DFT results

formula	space group	system	functional	result
tetragonal MgZnSe2	P-4m2	-	r2SCAN+rVV10	lattice thermal conductivity along the a axis at room temperature from the Boltzmann transport equation with r2SCAN 15.90 W/m·K; lattice contribution to the thermal conductivity along b at room temperature (Boltzmann transport, r2SCAN meta-GGA) 15.90 W/m·K; lattice thermal conductivity along the c axis at room temperature (BTE, r2SCAN) 13.97 W/m·K; κ-weighted median phonon MFP (r2SCAN, BTE, 300 K) 108.6 nm; average LTC at room temperature excluding isotope scattering, from r2SCAN Boltzmann transport calculations 16.20 W/m·K; proportion of heat-carrying phonon scattering due to four-phonon interactions in an r2SCAN BTE calculation at room temperature 18.0 %
tetragonal AgZn2InS4	I-4	-	HSE	ΔEf -0.75 eV per atom
GeMoN4	R3m	-	r²SCAN	mass density 6.71 g/cm³; energy relative to competing phases 254 meV per atom; atomisation energy per atom 4.79 eV per atom
rhombohedral Ca3As2O6	R-3	(10-11) face	r²SCAN	surface energy σ 0.37 J/m²
orthorhombic LiGa6Si	Imma	-	Boltzmann equation in r2SCAN+rVV10	average frequency-normalised phonon linewidth at room temperature (Boltzmann transport, r2SCAN) 9.93 %
BaGe2O5	Cmce	(001) surface	r²SCAN	ionization energy 5.02 eV
KLiO	Cmce	-	r²SCAN	bulk modulus K 40 GPa
trigonal Hf4TeS	P-3m1	spin-restricted	r²SCAN	average volume per atom 21.2 A^3/atom
orthorhombic Li2PdH3	Immm	-	r²SCAN	bulk modulus K 53 GPa
orthorhombic CsAgSe	Cmcm	-	r2SCAN+rVV10	average volume per atom 34.9 A^3/atom
cubic PdSiSe	P2_13	-	r2SCAN+rVV10	elastic shear modulus 64.3 GPa; elastic modulus (E) 165 GPa
tetragonal TlCuCd2Sb2Se4S2	I-4	-	r²SCAN	elastic shear modulus 13 GPa; elastic modulus (E) 33 GPa